First-principles data

Compound & Space group & System & Functional & Remark & Result \\
\hline
tetragonal MoSi$_{2}$ & No. 139 & Si$_{i}$ & PBEsol & the same calculation in r2SCAN missed its lab check on diffusion in compounds & migration barrier in the basal plane 0.36 eV \\
cubic Ag & No. 225 & vacancy-mediated cobalt diffusion, substituting for Ag, as a complex with a vacant Ag site & r2SCAN & not checked against measurements & 3D migration barrier 0.67 eV; highest transition-state energy among the impurity hops, referenced to the ground-state impurity–vacancy complex 0.67 eV; E$_{b}$(solute–vacancy), with E$_{b}$ > 0 for attraction 0.00 eV \\
diffusion of the N self-interstitial along the Σ13 (510)[001] symmetric tilt grain boundary in rock-salt TiN & - & - & r2SCAN & not checked against measurements & migration energy barrier in the [001] direction 1.10 eV \\
cubic AlOs & No. 221 & vacancy-mediated molybdenum diffusion, substituting for Al, as a complex with a vacant Al site & RPBE on r2SCAN geometries & not checked against measurements; activation energies built on it missed their lab check & 3D migration barrier 4.68 eV; highest transition-state energy among the impurity hops, referenced to the ground-state impurity–vacancy complex 4.68 eV \\
cubic Cu & No. 225 & vacancy-mediated osmium diffusion, substituting for Cu, as a complex with a vacant Cu site & RPBE on r2SCAN geometries & not checked against measurements & 3D migration barrier 1.46 eV; highest transition-state energy among the impurity hops, referenced to the ground-state impurity–vacancy complex 1.46 eV; E$_{b}$(solute–vacancy), with E$_{b}$ > 0 for attraction 0.04 eV \\
W2C & P-31m & Ga migration by the vacancy mechanism, on W's site, paired with a vacancy of W & RPBE on r2SCAN geometries & not checked against measurements; activation energies built on it missed their lab check & diffusion barrier along [001] 3.14 eV; upper bound on the 3D migration barrier 3.51 eV; highest transition-state energy among the impurity hops, referenced to the ground-state impurity–vacancy complex 2.72 eV \\
Ni2Al3 & P-3m1 & Os migration by the vacancy mechanism, on Al's site, paired with a vacancy of Al & r2SCAN & not checked against measurements; activation energies built on it missed their lab check & E$_{m}$ in the (001) plane 1.48 eV; upper bound on the 3D migration barrier 1.57 eV; highest transition-state energy among the impurity hops, referenced to the ground-state impurity–vacancy complex 1.48 eV \\
tetragonal WSi$_{2}$ & No. 139 & W$_{i}$ & PBEsol & the same calculation in r2SCAN missed its lab check on diffusion in compounds; its lowest form is W on Si's site plus Si interstitial; a lower path may exist & migration barrier in the basal plane 1.50 eV; saddle-point energy relative to the unreconstructed defect, in the basal plane 0.02 eV; migration barrier along c 2.71 eV; saddle-point energy relative to the unreconstructed defect, along c 1.22 eV \\